metal–insulator–metal stack (P42/nmc HfO2 (100) film, CoSi2 (001) electrodes with Si termination, short-circuited), 8 cation planes thick, clamped to the polar phase's lattice, pseudocubic indices, fourfold axis in the plane along the polar phase's long axis, fluorite-type CoSi2 strained to fit the film, abrupt single-domain model, at the narrower of its two interfaces | r2SCAN+rVV10 (remark: not checked against measurements; the electrode is strained by up to 5.6%; the film's middle turned polar; the film reconstructed here) | interfacial O–Si contact density (O in the film, Si in the electrode) 7.6 per nm² | shortest O(film)–Si(electrode) distance 1.69 Å | interatomic distance averaged over O(film)···Si(electrode) contacts 1.69 Å | interfacial Hf–Si contact density (Hf in the film, Si in the electrode) 30.6 per nm² | shortest Hf(film)–Si(electrode) distance 2.93 Å | interatomic distance averaged over Hf(film)···Si(electrode) contacts 3.06 Å
Pca2_1 Hf0.5Zr0.5O2(001) ferroelectric capacitor with Si-terminated CoSi2(001) electrodes under short-circuit boundary conditions, 10 cation planes thick, ordered alloy, fluorite-type CoSi2 strained to fit the film, abrupt single-domain model, polarization counted from cubic fluorite, at the interface that the polarization points toward | r2SCAN+rVV10 (remark: not checked against measurements; the electrode is strained by up to 5.1%) | interfacial O–Si contact density (O in the film, Si in the electrode) 7.6 per nm² | shortest O(film)–Si(electrode) distance 1.73 Å | interatomic distance averaged over O(film)···Si(electrode) contacts 1.73 Å | interfacial Hf–Si contact density (Hf in the film, Si in the electrode) 15.1 per nm² | shortest Hf(film)–Si(electrode) distance 2.82 Å | interatomic distance averaged over Hf(film)···Si(electrode) contacts 2.96 Å
a shorted capacitor of wurtzite ZnO (0001) between Si-ended CoSi2(111) electrodes, 8 cation planes thick, fluorite-type CoSi2 strained to fit the film, abrupt single-domain model, at the interface that the polarization points away from | r2SCAN+rVV10 (remark: not checked against measurements; an electrode reconstructed) | interfacial O–Si contact density (O in the film, Si in the electrode) 8.3 per nm² | shortest O(film)–Si(electrode) distance 1.77 Å | interatomic distance averaged over O(film)···Si(electrode) contacts 1.77 Å | interfacial O–Co contact density (O in the film, Co in the electrode) 2.8 per nm² | shortest O(film)–Co(electrode) distance 2.06 Å | interatomic distance averaged over O(film)···Co(electrode) contacts 2.06 Å